First-principles data

According to DFT (PBEsol), NiPt5Fe2 (I4/mmm) has a ΔE_mix vs. Pm-3m Ni3Fe and Pm-3m Pt3Fe of -11.15 meV per atom, a Hill-averaged Poisson ratio of 0.317, a v_L (polycrystal) of 4.737 km/s, a polycrystalline transverse sound velocity of 2.453 km/s and a Debye temperature (elastic) of 340.6 K.